Computed values

Crystal  Space group  Theory  Remark  Bulk-to-shear modulus ratio  Longitudinal wave velocity [km s⁻¹]  Transverse speed of sound [km s⁻¹]  Mean sound speed [km s⁻¹]  θ_Debye [K]  κ_min [W/m-K]
GdIn₃  Pm-3m, no. 221  DFT-r2SCAN  metallic, and in good metals electrons carry most of the heat  1.95  3.46  1.91  2.13  217  0.48
Ba2MgGa2As4  C2/m  r²SCAN+rVV10  -  1.77  4.01  2.27  2.53  256  0.55
V₃MnIr₄  Cmmm, no. 65  DFT-r2SCAN  metallic, and in good metals electrons carry most of the heat  2.03  5.35  2.92  3.25  404  1.1
La₄Mg₃Ga  P4/mmm, no. 123  DFT-r2SCAN  metallic, and in good metals electrons carry most of the heat  2.01  3.59  1.96  2.19  209  0.43
Pd₂Pt₅Zn  I4/mmm, no. 139  DFT-r2SCAN  metallic, and in good metals electrons carry most of the heat  3.20  4.33  2.04  2.29  277  0.77
rhombohedral NdAlO₃  -  DFT-r2SCAN  -  1.62  7.42  4.31  4.79  648  1.8
Sr₆AlMo₃O₁₄  C2, no. 5  r²SCAN+U  -  1.95  6.67  3.68  4.10  516  1.4
CsLi(NH₂)₂  P6₂22, no. 180  DFT-r2SCAN  -  2.16  3.33  1.78  1.99  259  0.73
C₂₄H₁₆Cd₂N₁₄O₆  P-1, no. 2  r²SCAN+rVV10  -  3.19  3.30  1.55  1.75  237  0.74
La₂NiRhSi₄  Amm2, no. 38  DFT-r2SCAN  metallic, and in good metals electrons carry most of the heat  1.90  5.55  3.09  3.44  386  0.93
Ti₃MoB₄  Pm, no. 6  DFT-r2SCAN  metallic, and in good metals electrons carry most of the heat  1.19  9.57  6.03  6.64  905  2.5
Ba₅Ga₅Pb  P-6m2, no. 187  DFT-r2SCAN  metallic, and in good metals electrons carry most of the heat  1.62  3.10  1.81  2.00  189  0.38
MgTiRhIn  P4mm, no. 99  DFT-r2SCAN  metallic, and in good metals electrons carry most of the heat  1.77  4.84  2.75  3.06  349  0.85
Mg₂CoV₂O₈  Cmce, no. 64  r²SCAN+U  -  1.85  7.39  4.15  4.62  618  1.8
SrCa₂Zn₉  R-3m, no. 166  DFT-r2SCAN  metallic, and in good metals electrons carry most of the heat  1.65  4.39  2.54  2.82  315  0.74
ordered TiIn₀.₂Ga₀.₈  P4/mmm, no. 123  DFT-r2SCAN  metallic, and in good metals electrons carry most of the heat  1.69  5.78  3.32  3.69  435  1.1
SrMg2Au4Zn  R-3m  DFT-r2SCAN  metallic, and in good metals electrons carry most of the heat  3.01  3.12  1.50  1.68  183  0.45
NbCrSi  P-62m, no. 189  DFT-r2SCAN  metallic, and in good metals electrons carry most of the heat  1.54  7.06  4.16  4.61  561  1.4
BaCaFeN₂  C2/m, no. 12  DFT-r2SCAN  -  2.28  4.54  2.39  2.67  295  0.71
LiBF4  P3121  DFT-r2SCAN  -  1.72  3.04  1.74  1.93  250  0.68
V₆CrGe  Amm2, no. 38  DFT-r2SCAN  metallic, and in good metals electrons carry most of the heat  3.34  6.42  2.97  3.35  424  1.2
Cr₆Ni₁₆Si₇  Fm-3m, no. 225  DFT-r2SCAN  metallic, and in good metals electrons carry most of the heat  1.87  6.69  3.74  4.16  547  1.5
AgZn₂GaSe₄  Pm, no. 6  DFT-r2SCAN  -  2.78  3.95  1.95  2.19  226  0.53
CuP₄Se₃Cl  P2₁/c, no. 14  r²SCAN+rVV10  -  2.33  2.70  1.41  1.58  163  0.37